Calculated properties

Ba2AlVO6 (space group Fm-3m)
functional: r2SCAN meta-GGA
conduction-band effective mass: 1.41 m₀

InAl2SbAs2 (space group Cm)
functional: r2SCAN meta-GGA
conduction-band effective mass: 0.10 m₀

B₃PAsSb (space group P3m1)
functional: HSE06 hybrid DFT
conduction-band effective mass: 0.31 m₀

Rb₂CdZnF₆ (space group Fm3̄m)
functional: BEEF-vdW
conduction-band effective mass: 0.45 m₀

Na₃Mg₂BiO₆ (space group C2/m)
functional: DFT (PBEsol)
conduction-band effective mass: 0.40 m₀

K₂Sn₂Se₅O (space group P1)
functional: r2SCAN meta-GGA
conduction-band effective mass: 0.80 m₀

CsMgTlF₄ (space group I4mm)
functional: r2SCAN meta-GGA
remark: doubtful
conduction-band effective mass: 0.65 m₀

Li2GeMoN4 (space group I-4)
functional: DFT-LDA
conduction-band effective mass: 0.57 m₀

AlGa₃PAs₂Sb (space group P1)
functional: DFT (PBEsol)
remark: doubtful
conduction-band effective mass: 0.07 m₀

zinc molybdate (space group I4₁/a)
functional: DFT (PBEsol)
conduction-band effective mass: 1.02 m₀

NaAgF₂ (space group P6₃/mmc)
functional: HLE16
conduction-band effective mass: 0.82 m₀

NaIBr2 (space group R-3m)
functional: DFT-LDA
conduction-band effective mass: 0.35 m₀

YPO₂S (space group P3m1)
functional: DFT (PBEsol)
conduction-band effective mass: 0.64 m₀

Ba₂La₂Ag₂SeS₅ (space group Cm)
functional: r2SCAN+D4
conduction-band effective mass: 0.50 m₀

LiBeP (space group P4/nmm), +1.5% uniaxial strain along [001]
functional: PBEsol+D3(BJ)
conduction-band effective mass: 0.31 m₀

ordered InSe₀.₇₅S₀.₂₅ (space group Cm)
functional: r2SCAN+D3(BJ)
conduction-band effective mass: 0.13 m₀

CuZn₂AlS₄ (space group I4̄2m)
functional: optB88-vdW
conduction-band effective mass: 0.18 m₀

Cs3NbO2S2 (space group Imm2)
functional: r2SCAN meta-GGA
conduction-band effective mass: 0.64 m₀

MgCu₂GeTe₄ (space group I4̄2m)
functional: HSE06 hybrid DFT
remark: doubtful
conduction-band effective mass: 0.29 m₀

MgAl₂GeN₄ (space group Pm)
functional: r2SCAN meta-GGA
conduction-band effective mass: 0.28 m₀

Sr₃La₂O₆ (space group I4/mmm)
functional: rVV10
conduction-band effective mass: 0.39 m₀

BeIn₂SiN₄ (space group I4̄2m)
functional: r2SCAN meta-GGA
conduction-band effective mass: 0.22 m₀

YAlN₂ (space group P2/m)
functional: r2SCAN-L
conduction-band effective mass: 0.36 m₀

BeCdGeS2O2 (space group C2)
functional: r2SCAN meta-GGA
conduction-band effective mass: 0.27 m₀